Ta2ReOs [#225], compare: elements by DFT-LDA => calculated band gap in LDA 0.00 eV
tetragonal ZrOS [P4/nmm], compare: structure by DFT-LDA => calculated band gap in LDA 0.55 eV